First-principles data

lead cadmium selenide (PbCdSe2) in P3m1, no. 156 | PET-MAD-S 1.6 (machine-learned potential) | mean atomic volume: 34 A^3/atom
Mg2Zn2S3Se in R3m | DFT-HSE06 | computed min. direct gap: 2.915 eV